DFT results

rev-vdW-DF2 gives monoclinic MgZnSi₂Sb₂P₂ [C2, monoclinic] (remark: doubtful: it includes the strain energy of another functional's geometry) a ΔE_mix vs. I-4 MgZnSi₂P₄ and I-4 MgZnSi₂Sb₄ of 60.81 meV/atom.